First-principles data

## tetragonal NiAg<sub>2</sub>Cu<sub>4</sub>(100) slab (I4mm), 6.9 Å thick
HSE06 hybrid DFT results
remark: doubtful: it includes the strain energy of another functional's geometry
specific surface energy: 1.3 J/m^2

## 2H-BaNiO3 (P63/mmc), (11-20) surface, 11.2 Å film
DFT-LDA results
remark: doubtful: it includes the strain energy of another functional's geometry
specific surface energy: 1.0 J/m^2

## hexagonal Ru<sub>2</sub>CoNi(11-20) slab (P-6m2), 6.5 Å thick
r2SCAN meta-GGA results
remark: doubtful: it includes the strain energy of another functional's geometry
specific surface energy: 2.7 J/m^2

## trigonal NaLiBe<sub>2</sub>As<sub>2</sub>(11-20) slab (P-3m1), 5.7 Å thick
sX-LDA results
remark: doubtful: it includes the strain energy of another functional's geometry
specific surface energy: 0.9 J/m^2

## orthorhombic Ti<sub>5</sub>In(100) slab (Cmmm), 8.2 Å thick
HSE12s results
remark: doubtful: it includes the strain energy of another functional's geometry
specific surface energy: 1.9 J/m^2

## HfNi2Ga (Fm-3m), (110) surface, 8.5 Å film
r2SCAN meta-GGA results
specific surface energy: 1.8 J/m^2

## monoclinic PdTe<sub>5</sub>(100) slab (P2/m), 20.3 Å thick
DFT (PBEsol) results
specific surface energy: 0.4 J/m^2

## monoclinic Cs<sub>2</sub>BaI<sub>4</sub>(010) slab (C2/m), 7.6 Å thick
SG4 results
remark: doubtful: it includes the strain energy of another functional's geometry
specific surface energy: 0.2 J/m^2

## L12 TiAl3 (Pm-3m), (111) surface, 9.1 Å film
HSE06 hybrid DFT results
remark: doubtful: it includes the strain energy of another functional's geometry
specific surface energy: 1.0 J/m^2

## orthorhombic BaZn<sub>2</sub>(110) slab (Imma), 8.4 Å thick
HISS results
remark: doubtful: it includes the strain energy of another functional's geometry
specific surface energy: 0.6 J/m^2

## FePtNi2 (I4/mmm), (100) surface, 3.6 Å film
HSE06 hybrid DFT results
remark: doubtful: it includes the strain energy of another functional's geometry
specific surface energy: 1.9 J/m^2

## hexagonal TaMoN<sub>2</sub>(11-20) slab (P-6m2), 5.7 Å thick
optB88-vdW results
remark: doubtful: it includes the strain energy of another functional's geometry
specific surface energy: 2.7 J/m^2

## tetragonal ordered Zr<sub>0.5</sub>Ti<sub>0.5</sub>O<sub>2</sub>(100) slab (P-42<sub>1</sub>m), 4.7 Å thick
HSE06 hybrid DFT results
remark: doubtful: it includes the strain energy of another functional's geometry
specific surface energy: 0.9 J/m^2

## orthorhombic CdZn<sub>4</sub>SeTe<sub>4</sub>(100) slab (Imm2), 6.4 Å thick
r2SCAN meta-GGA results
specific surface energy: 0.3 J/m^2

## LaYGeSe (R3m), (11-20) surface, 8.4 Å film
HSE12s results
remark: doubtful: it includes the strain energy of another functional's geometry
specific surface energy: 1.1 J/m^2

## monoclinic CdHg<sub>2</sub>Zn<sub>2</sub>Te<sub>5</sub>(100) slab (C2), 5.0 Å thick
HSE06 hybrid DFT results
specific surface energy: 0.3 J/m^2

## KBr2 (C2/m), (010) surface, 9.8 Å film
DFT (PBEsol) results
specific surface energy: 0.1 J/m^2

## cubic TiMo<sub>3</sub>(110) slab (Fm-3m), 8.8 Å thick
EAM (force field) results
specific surface energy: 1.9 J/m^2

## Ba2InO3Cl (P4/nmm), (100) surface, 6.3 Å film
r2SCAN meta-GGA results
specific surface energy: 0.8 J/m^2

## orthorhombic PbTe<sub>2</sub>(001) slab (Pnnm), 9.5 Å thick
DFT (PBEsol) results
specific surface energy: 0.2 J/m^2

## cubic V<sub>4</sub>GaS<sub>8</sub>(001) slab, 4.8 Å thick
r2SCAN+rVV10 results
remark: doubtful: it includes the strain energy of another functional's geometry
specific surface energy: 0.4 J/m^2

## tetragonal LaAg<sub>2</sub>Si<sub>2</sub>(100) slab (I4/mmm), 4.3 Å thick
HSEsol results
remark: doubtful: it includes the strain energy of another functional's geometry
specific surface energy: 1.4 J/m^2

## tetragonal SrCu<sub>2</sub>As<sub>2</sub>(100) slab (P4/nmm), 6.4 Å thick
r2SCAN meta-GGA results
specific surface energy: 0.8 J/m^2

## hexagonal ordered ScTe<sub>0.5</sub>Se<sub>0.5</sub>(11-20) slab (P-6m2), 7.7 Å thick
r2SCAN+SOC results
remark: doubtful: it includes the strain energy of another functional's geometry
specific surface energy: 0.8 J/m^2